InNiPtHf (space group F-43m) was studied in MS-PBEl, where its N(E) within ~0.2 eV of E_F equals 0.616 states/eV per atom and its ⟨v_F⟩ equals 4.619 10⁵ m/s.
The (311) surface of Rh3Ga (space group Pm-3m) (11.4 Å film) was studied in r2SCAN+SOC, where its N(E) within ~0.2 eV of E_F equals 1.158 states/eV per atom.
Within r2SCAN+D3(BJ)-ATM, WTaN(10-10) surface (space group P31m) (d_slab = 13.5 Å) is found to have a N(E) within ~0.2 eV of E_F of 0.524 states/eV per atom.
Within BEEF-vdW, Pt4Rh3Ru2(100) surface (space group C2/m) (d_slab = 21.8 Å) is found to have a N(E) within ~0.2 eV of E_F of 1.437 states/eV per atom.
Within SG4, the (100) surface of BaMgCu (space group P4/nmm) (10.8 Å film) is found to have a N(E) within ~0.2 eV of E_F of 0.819 states/eV per atom.
Within DFT (PBEsol), the (100) surface of TaMo3CN (space group Imm2) (6.4 Å film) is found to have a N(E) within ~0.2 eV of E_F of 0.666 states/eV per atom.
BiCaBa2O6(11-20) surface (space group R-3) (d_slab = 12.3 Å) was studied in DFT (r2SCAN), where its N(E) within ~0.2 eV of E_F equals 1.026 states/eV per atom.
NiEuSi2(001) surface (space group Cmcm) (d_slab = 8.0 Å) was studied in DFT (PBEsol) (remark: not the ground state), where its N(E) within ~0.2 eV of E_F equals 1.715 states/eV per atom, its spin polarisation in the vicinity of the Fermi level equals 70.51 % and its largest local magnetic moment (spin contribution) equals 6.728 μB.